BaLaAuTeSe2 [Cmcm], holes by HSE06 + SOC => Seebeck coefficient at 300 K and a carrier concentration of 1e+18 cm⁻³ 462 uV/K, Seebeck coefficient at 300 K and a carrier concentration of 1e+19 cm⁻³ 270 uV/K, Seebeck coefficient at 300 K and a carrier concentration of 1e+20 cm⁻³ 112 uV/K, Seebeck coefficient at 300 K and a carrier concentration of 1e+21 cm⁻³ 27 uV/K